CaBSbO5 [P3_121]; LAK (remark: doubtful); harmonic mean of the directional hole effective masses: 1.743 m₀
Cd7BeS6Se2 [P3m1]; DFT-PBEsol; harmonic mean of the directional hole effective masses: 0.386 m₀
LaGaH4F2 [I4/mmm], fixed LuGaH4F2 cell; DFT-PBEsol; harmonic mean of the directional hole effective masses: 0.463 m₀
C2H6N4Se2 [P2_1/c], at 3 GPa; r²SCAN+D3(BJ) (remark: doubtful: two programs disagree under rVV10); harmonic mean of the directional hole effective masses: 1.300 m₀
MgPb2ZnS4 [I-4], at 4 GPa; DFT-PBEsol; harmonic mean of the directional hole effective masses: 1.219 m₀
Cs3NbO4 [Imm2], biaxially strained by +1.5% in the (001) plane, cell otherwise fixed; DFT-HSE06 (remark: doubtful); harmonic mean of the directional hole effective masses: 5.543 m₀
BrI [Cmcm], (001) in-plane biaxial strain of -3%; rSCAN (remark: doubtful); harmonic mean of the directional hole effective masses: 1.457 m₀
YSc2Al2N5 [C2/m], (001) in-plane biaxial strain of +0.5%; DFT-PBEsol; harmonic mean of the directional hole effective masses: 0.462 m₀; energy difference ΔE with respect to the unstrained lattice: 0.726 meV per atom; mean in-plane stress (negative in compression): 2.338 GPa
t-selenium; MS2; harmonic mean of the directional hole effective masses: 0.420 m₀; vs experiment: hole mass 1.4 m_e (trigonal, density-of-states)
C6H18Si2Po [C2/c]; r²SCAN+D3(BJ); harmonic mean of the directional hole effective masses: 2.719 m₀
Kr [Fm-3m], +3% biaxial strain in the (111) plane, other dimensions held; DFT (LDA) (remark: doubtful); harmonic mean of the directional hole effective masses: 2.803 m₀
C9H5N [P-1]; HISS (remark: doubtful); harmonic mean of the directional hole effective masses: 3.090 m₀
Li10Zn4O9 [P42/nmc], +1% biaxial strain in the (001) plane; SG4; harmonic mean of the directional hole effective masses: 1.649 m₀
Cu4FeSi2S7 [C2]; DFT-r2SCAN (remark: not the ground state); harmonic mean of the directional hole effective masses: 0.633 m₀; highest spin moment of any atom: 3.299 Bohr magnetons
tin(IV) fluoride (SnF4) [C2/c], at 1 GPa; rVV10 (remark: doubtful); harmonic mean of the directional hole effective masses: 2.552 m₀
C10H18Br2Sb4Te2Sn [P-1]; rVV10; harmonic mean of the directional hole effective masses: 1.406 m₀
C6N6S3 [P2_1]; rVV10; harmonic mean of the directional hole effective masses: 3.269 m₀
C12H8AuN5O3 [C2]; rVV10 (remark: doubtful); harmonic mean of the directional hole effective masses: 2.445 m₀
Ga3Al5PAs7 [R3m], at 3 GPa; PBEsol+D3; harmonic mean of the directional hole effective masses: 0.239 m₀
ZnGa2AsPO7 [R3]; DFT-r2SCAN (remark: doubtful); harmonic mean of the directional hole effective masses: 5.804 m₀
hexagonal WO3 [P6/mmm], +3.38% shear strain between [1-100] and [0001]; DFT-r2SCAN (remark: doubtful); harmonic mean of the directional hole effective masses: 1.835 m₀
pyrite platinum pernitride, uniaxial [001] strain of +1.5%, laterally clamped; LAK (remark: doubtful); harmonic mean of the directional hole effective masses: 0.261 m₀
BaZrTi2O7 [C2]; DFT-HSE06 (remark: doubtful); harmonic mean of the directional hole effective masses: 3.179 m₀
cesium oxide (Cs2O) [R-3m]; rev-vdW-DF2; harmonic mean of the directional hole effective masses: 3.110 m₀